compound; space group; method; scandium 3d occupation number per atom; barycentre of the filled part of the Sc 3d band referenced to the Fermi energy [eV]; iron 3d occupation number per atom; barycentre of the filled part of the Fe 3d band referenced to the Fermi energy [eV]; germanium 4s occupation number per atom; barycentre of the filled part of the Ge 4s band referenced to the Fermi energy [eV]
ScFe6Ge6; Cmcm; r2SCAN; 2.1; -2.57; 6.8; -2.97; 1.5; -9.44